First-principles data

amorphous In-Ga oxide (In:Ga = 2:1), O atom (bonded to 4 In; 3.99 Å from the defect) at an O vacancy (charge 0; the missing O was bonded to 2 In and 1 Ga; nearest metals Ga at 1.6 Å, In at 1.9 Å, In at 2.6 Å, Ga at 3.1 Å and In at 3.6 Å)
functional: HSE06 on r2SCAN geometries
remark: such values missed their lab check; a learned potential made the glass
nuclear quadrupole coupling constant C_Q of ¹⁷O: 3.26 MHz

amorphous In-Zn oxide (In:Zn = 1:2), O atom (bonded to 2 In and 2 Zn; 1.56 Å from the defect) at an O vacancy (charge +2; the missing O was bonded to 2 In and 2 Zn; nearest metals Zn at 2.1 Å, Zn at 2.3 Å, In at 2.4 Å, In at 2.4 Å and Zn at 2.8 Å)
functional: DFT (r2SCAN)
remark: such values missed their lab check; a learned potential made the glass; includes a lasting rearrangement of the glass
nuclear quadrupole coupling constant C_Q of ¹⁷O: 1.59 MHz
EFG asymmetry parameter η: 0.49

amorphous InGaZnO4 quenched at 3 K/ps, O atom (bonded to 2 In, 1 Ga and 1 Zn; 3.78 Å from the defect) at an O vacancy (charge +2; the missing O was bonded to 2 In and 2 Zn; nearest metals Zn at 2.1 Å, In at 2.2 Å, In at 2.3 Å, Zn at 2.5 Å and Ga at 2.7 Å)
functional: LAK on r2SCAN geometries
remark: such values missed their lab check; a learned potential made the glass; includes a lasting rearrangement of the glass
nuclear quadrupole coupling constant C_Q of ¹⁷O: 2.05 MHz

amorphous In-Zn oxide (In:Zn = 2:1), O atom (of a hydroxyl; neighbours Zn at 2.01 Å (which has 5 O), Zn at 2.15 Å (5 O), In at 2.19 Å (6 O); H at 0.965 Å; 0.96 Å from the defect) at interstitial H (charge -1; as a hydroxyl; nearest metals Zn at 2.4 Å, In at 2.5 Å, Zn at 2.8 Å, Zn at 2.8 Å and Zn at 2.9 Å)
functional: LAK on r2SCAN geometries
remark: such values missed their lab check; a learned potential made the glass; it may ionize in a larger cell; metals trap two of the electrons, and in HSE06 such forms are almost never as stable as charge +1; includes a lasting rearrangement of the glass
nuclear quadrupole coupling constant C_Q of ¹⁷O: -7.92 MHz
EFG asymmetry parameter η: 0.40

amorphous Ga-Zn-O with Ga:Zn = 5:1, O atom (bonded to 3 Ga; 3.12 Å from the defect) at an O vacancy holding one H (charge +1; as H on metal; the missing O was bonded to 3 Ga; nearest metals Ga at 1.6 Å, Ga at 2.0 Å, Ga at 3.0 Å, Ga at 3.1 Å and Zn at 3.3 Å)
functional: HSE06 on r2SCAN geometries
remark: such values missed their lab check; a learned potential made the glass; includes a lasting rearrangement of the glass
nuclear quadrupole coupling constant C_Q of ¹⁷O: 6.36 MHz

amorphous In-Ga-O with In:Ga = 1:2, O atom (bonded to 2 In and 1 Ga; 2.67 Å from the defect) at interstitial H (charge -1; as a hydroxyl; nearest metals Ga at 2.5 Å, In at 2.6 Å, Ga at 2.8 Å, In at 2.9 Å and Ga at 2.9 Å)
functional: HSE06 on r2SCAN geometries
remark: such values missed their lab check; a learned potential made the glass; metals trap two of the electrons, and in HSE06 such forms are almost never as stable as charge +1; includes a lasting rearrangement of the glass
nuclear quadrupole coupling constant C_Q of ¹⁷O: 5.01 MHz

amorphous In-Zn oxide (In:Zn = 5:1), O atom (bonded to 4 In; 3.09 Å from the defect) at an O vacancy holding one H (charge +1; as H on metal; the missing O was bonded to 3 In and 1 Zn; nearest metals In at 2.1 Å, In at 2.2 Å, In at 2.6 Å, Zn at 3.3 Å and In at 3.4 Å)
functional: DFT (r2SCAN)
remark: such values missed their lab check; a learned potential made the glass
nuclear quadrupole coupling constant C_Q of ¹⁷O: 1.85 MHz
EFG asymmetry parameter η: 0.42

amorphous Ga-Zn-O with Ga:Zn = 1:5, O atom (bonded to 4 Zn; 3.55 Å from the defect) at an O vacancy holding two H (charge 0; as two H on metals; the missing O was bonded to 1 Ga and 3 Zn; nearest metals Ga at 1.6 Å, Zn at 2.1 Å, Zn at 2.2 Å, Zn at 3.0 Å and Zn at 3.5 Å)
functional: DFT (r2SCAN)
remark: such values missed their lab check; a learned potential made the glass; includes a lasting rearrangement of the glass
nuclear quadrupole coupling constant C_Q of ¹⁷O: 3.48 MHz
EFG asymmetry parameter η: 0.55

a-InGaZnO (In:Ga:Zn = 3:2:1), O atom (bonded to 2 In and 1 Ga; 3.22 Å from the defect) at interstitial H (charge -1; as H on metal; nearest metals In at 1.8 Å, In at 2.2 Å, Ga at 3.0 Å, Zn at 3.6 Å and In at 3.7 Å)
functional: HSE06 on r2SCAN geometries
remark: such values missed their lab check; a learned potential made the glass; usually not the lowest form at this charge; includes a lasting rearrangement of the glass
nuclear quadrupole coupling constant C_Q of ¹⁷O: 5.52 MHz

amorphous In-Ga-O with In:Ga = 1:5, O atom (bonded to 2 In and 1 Ga; 3.04 Å from the defect) at an O vacancy (charge 0; the missing O was bonded to 1 In and 2 Ga; nearest metals Ga at 1.5 Å, In at 1.8 Å, Ga at 2.3 Å, Ga at 3.2 Å and Ga at 3.4 Å)
functional: LAK on r2SCAN geometries
remark: such values missed their lab check; a learned potential made the glass
nuclear quadrupole coupling constant C_Q of ¹⁷O: 4.02 MHz

amorphous In-Ga-O with In:Ga = 3:1, O atom (bonded to 2 In and 2 Ga at 1.98 to 2.24 Å), defect-free, quenched sample 7
functional: LAK on r2SCAN geometries
remark: such values missed their lab check; a learned potential made the glass
nuclear quadrupole coupling constant C_Q of ¹⁷O: -2.57 MHz

a-InGaZnO (In:Ga:Zn = 1:4:1), O atom (bonded to 2 Ga and 1 Zn; 3.20 Å from the defect) at an O vacancy holding one H (charge -1; as H on metal; the missing O was bonded to 1 In, 1 Ga and 1 Zn; nearest metals Ga at 1.7 Å, In at 2.0 Å, Zn at 2.2 Å, Ga at 3.2 Å and Ga at 3.7 Å)
functional: DFT (r2SCAN)
remark: such values missed their lab check; a learned potential made the glass; metals trap two of the electrons, and in HSE06 such forms are almost never as stable as charge +1
nuclear quadrupole coupling constant C_Q of ¹⁷O: 5.84 MHz
EFG asymmetry parameter η: 0.31

a-InGaZnO (In:Ga:Zn = 2:3:1), O atom (bonded to 1 In and 3 Ga; to 3 Ga without the defect; 2.70 Å from the defect) at an O vacancy holding one H (charge -1; as H on metal; the missing O was bonded to 2 In and 2 Ga; nearest metals In at 1.6 Å, In at 2.1 Å, Ga at 2.2 Å, Ga at 2.3 Å and Zn at 3.4 Å)
functional: DFT (r2SCAN)
remark: such values missed their lab check; a learned potential made the glass; metals trap two of the electrons, and in HSE06 such forms are almost never as stable as charge +1
nuclear quadrupole coupling constant C_Q of ¹⁷O: 3.47 MHz
EFG asymmetry parameter η: 0.20

amorphous Ga-Zn-O with Ga:Zn = 1:1, O atom (bonded to 3 Ga; 2.60 Å from the defect) at interstitial H (charge -1; as H on metal; nearest metals Zn at 1.6 Å, Zn at 1.7 Å, Ga at 3.2 Å, Ga at 3.2 Å and Ga at 3.5 Å)
functional: DFT (r2SCAN)
remark: such values missed their lab check; a learned potential made the glass; usually not the lowest form at this charge; includes a lasting rearrangement of the glass
nuclear quadrupole coupling constant C_Q of ¹⁷O: 6.16 MHz
EFG asymmetry parameter η: 0.33

a-InGaZnO (In:Ga:Zn = 4:1:1), O atom (bonded to 3 In; 2.64 Å from the defect) at interstitial H (charge +1; as a hydroxyl; nearest metals In at 2.5 Å, In at 2.5 Å, In at 2.8 Å, In at 3.0 Å and In at 3.3 Å)
functional: HSE06 on r2SCAN geometries
remark: such values missed their lab check; a learned potential made the glass
nuclear quadrupole coupling constant C_Q of ¹⁷O: 4.45 MHz

amorphous In-Ga-O with In:Ga = 1:1, O atom (bonded to 1 In and 2 Ga at 1.86 to 2.05 Å), defect-free, quenched sample 5
functional: r2SCAN with semicore states
remark: such values missed their lab check; a learned potential made the glass
nuclear quadrupole coupling constant C_Q of ¹⁷O: 4.10 MHz

amorphous Ga2O3, O atom (bonded to 3 Ga; 3.50 Å from the defect) at an O vacancy with one H 3.0 Å away (charge -1; as H on metal; the missing O was bonded to 3 Ga; the metals nearest to the vacant site are Ga at 1.0 Å, Ga at 1.8 Å, Ga at 2.5 Å, Ga at 3.0 Å and Ga at 3.2 Å)
functional: HSE06 on r2SCAN geometries
remark: such values missed their lab check; a learned potential made the glass; metals trap two of the electrons; includes a lasting rearrangement of the glass
nuclear quadrupole coupling constant C_Q of ¹⁷O: 6.68 MHz

amorphous In-Zn-O with In:Zn = 1:3, O atom (bonded to 2 In and 1 Zn; 3.81 Å from the defect) at interstitial H (charge -1; as a hydroxyl; nearest metals Zn at 2.3 Å, Zn at 2.4 Å, Zn at 2.4 Å, In at 2.7 Å and Zn at 2.8 Å)
functional: DFT (r2SCAN)
remark: such values missed their lab check; a learned potential made the glass; it may ionize in a larger cell; metals trap two of the electrons, and in HSE06 such forms are almost never as stable as charge +1; includes a lasting rearrangement of the glass
nuclear quadrupole coupling constant C_Q of ¹⁷O: -3.93 MHz
EFG asymmetry parameter η: 0.89

amorphous Ga-Zn-O with Ga:Zn = 1:2, O atom (bonded to 1 Ga and 2 Zn; to 1 Ga and 3 Zn without the defect; 2.91 Å from the defect) at an O vacancy (charge +2; the missing O was bonded to 1 Ga and 3 Zn; nearest metals Zn at 2.1 Å, Zn at 2.3 Å, Zn at 2.5 Å, Ga at 3.1 Å and Zn at 3.3 Å)
functional: DFT (r2SCAN)
remark: such values missed their lab check; a learned potential made the glass; includes a lasting rearrangement of the glass
nuclear quadrupole coupling constant C_Q of ¹⁷O: 4.26 MHz
EFG asymmetry parameter η: 0.86